First-principles data

r2SCAN+rVV10 gives SiMe3Cl adsorbed on bare monoclinic ZrO2(001) (coverage 0.93 per nm², intact) (remark: the surface is metastable, as it has a lower form; at best metastable, as a reacted form is lower in r2SCAN+rVV10; a bond of the surface opens) a deformation energy of the surface of 0.23 eV, a deformation energy of the adsorbate of 0.12 eV, an interaction energy of the deformed adsorbate and surface of -1.65 eV and a nonlocal dispersion term of the adsorption energy of -0.40 eV.
r2SCAN+rVV10 gives O3 on clean Ni(100) (adsorbed as the whole molecule, 1.04 per square nanometre) (remark: at best metastable, as a reacted form is lower in r2SCAN+rVV10) a deformation energy of the surface of 0.18 eV, a deformation energy of the adsorbate of 1.41 eV, an interaction energy of the deformed adsorbate and surface of -6.27 eV, a nonlocal dispersion term of the adsorption energy of -0.24 eV, a zero-point energy change on adsorption of 0.03 eV and a highest harmonic wavenumber of the adsorbate of 781 cm-1.
r2SCAN+rVV10 predicts that EtSH adsorbed on hydroxylated α-Al2O3(0001), with 5.1 terminal OH and 5.1 bridging OH per nm² (adsorbed as the whole molecule, 0.73 per square nanometre) has a deformation energy of the surface of 0.26 eV, a deformation energy of the adsorbate of 0.01 eV, an interaction energy of the deformed adsorbate and surface of -0.96 eV and a nonlocal dispersion term of the adsorption energy of -0.31 eV.
r2SCAN+rVV10 predicts that Ru(EtCp)2 adsorbed on aminated monoclinic HfO2(001), with 3.8 bridging NH2 and 3.8 bridging OH per nm² (adsorbed as the whole molecule, 0.95 per square nanometre) (remark: the surface is metastable, as it has a lower form) has a deformation energy of the surface of 0.01 eV, a deformation energy of the adsorbate of 0.03 eV, an interaction energy of the deformed adsorbate and surface of -0.93 eV and a nonlocal dispersion term of the adsorption energy of -0.65 eV.
r2SCAN+rVV10 predicts that EtOH adsorbed on AlN(10-10), with one OH on each top Al and one H on each top N (adsorbed as the whole molecule, 1.08 per square nanometre) (remark: the surface is metastable, as it has a lower form) has a deformation energy of the surface of 0.28 eV, a deformation energy of the adsorbate of 0.05 eV, an interaction energy of the deformed adsorbate and surface of -1.07 eV and a nonlocal dispersion term of the adsorption energy of -0.23 eV.
r2SCAN+rVV10 predicts that (2,4-dimethylpentadienyl)(ethylcyclopentadienyl)ruthenium adsorbed on bare θ-TaN(0001), ending in Ta (adsorbed as the whole molecule, 1.12 per square nanometre) (remark: the program warned about an electronic state; partly dissociated, with a bond stretched by over 18%; the surface is metastable, as it has a lower form; at best metastable, as a reacted form is lower in r2SCAN+rVV10) has a deformation energy of the surface of 0.40 eV and a nonlocal dispersion term of the adsorption energy of -1.59 eV.
r2SCAN+rVV10 predicts that MgCp2 adsorbed on bare TiN(111), ending in Ti (coverage 1.08 per nm², intact) (remark: partly dissociated, with a bond stretched by over 18%; may include a change of the slab's magnetic state; the slab's magnetism is unchecked; the slab's magnetism is probably much exaggerated; at best metastable, as a reacted form is lower in r2SCAN+rVV10) has a deformation energy of the surface of 0.62 eV, a deformation energy of the adsorbate of 9.72 eV, an interaction energy of the deformed adsorbate and surface of -14.08 eV and a nonlocal dispersion term of the adsorption energy of -1.03 eV.
r2SCAN+rVV10 predicts that dicobalt hexacarbonyl tert-butylacetylene adsorbed on bare GaAs(110) (adsorbed as the whole molecule, 0.74 per square nanometre) has a deformation energy of the surface of 0.01 eV, a deformation energy of the adsorbate of 0.03 eV, an interaction energy of the deformed adsorbate and surface of -0.83 eV and a nonlocal dispersion term of the adsorption energy of -0.62 eV.
r2SCAN+rVV10 predicts that Si2Cl6 adsorbed on fluorinated β-Ga2O3(010), with 2.9 terminal F and 8.7 bridging F per nm² (coverage 0.73 per nm², intact) (remark: the surface is metastable, as it has a lower form) has a deformation energy of the surface of 0.85 eV, a deformation energy of the adsorbate of 1.51 eV, an interaction energy of the deformed adsorbate and surface of -3.39 eV and a nonlocal dispersion term of the adsorption energy of -0.54 eV.
r2SCAN+rVV10 predicts that trisilylamine adsorbed on hydroxylated wurtzite ZnO(0001), with 5.6 bridging OH per nm² (coverage 0.92 per nm², intact) (remark: the slab has an unscreened polarization field; at best metastable, as a reacted form is lower in r2SCAN+rVV10; a bond of the surface opens) has a deformation energy of the surface of 2.38 eV, a deformation energy of the adsorbate of 3.98 eV, an interaction energy of the deformed adsorbate and surface of -7.99 eV and a nonlocal dispersion term of the adsorption energy of -0.57 eV.
r2SCAN+rVV10 gives ZnEt2 adsorbed on amorphous Si3N4 with 4.3 F and 4.3 NH per nm² (adsorbed as the whole molecule, 0.86 per square nanometre) (remark: one small patch, and a learned potential made the glass; the surface is metastable, as it has a lower form) a deformation energy of the surface of 0.01 eV, a deformation energy of the adsorbate of 0.02 eV, an interaction energy of the deformed adsorbate and surface of -0.77 eV and a nonlocal dispersion term of the adsorption energy of -0.45 eV.
r2SCAN+rVV10 predicts that W(NtBu)2(NMe2)2 adsorbed on bare MgO(100) (coverage 0.57 per nm², intact) has a deformation energy of the surface of 0.95 eV, a deformation energy of the adsorbate of 2.09 eV, an interaction energy of the deformed adsorbate and surface of -4.81 eV and a nonlocal dispersion term of the adsorption energy of -1.00 eV.